DFT results

Compound, Symmetry, Theory, Li RMS displacement per axis at 0 K [Å], Bi RMS displacement per axis at 0 K [Å], Pd RMS displacement per axis at 0 K [Å], O RMS displacement per axis at 0 K [Å]
Li8Bi2PdO10, C2/m, r2SCAN, 0.089, 0.027, 0.035, 0.060